| Formula | Symmetry | Case | Functional | Computed lowest direct bandgap [eV] |
|---|---|---|---|---|
| orthorhombic GeF2 | No. 62 | +3% biaxial strain in (010), no Poisson relaxation | PBE0@PBE | 6.342 |